DFT results

Task: estimate the GGA-PBEsol result for monoclinic FeHg₁₃ (C2/m).
Answer: average distance from the Hg site to its first coordination shell 3.273 angstrom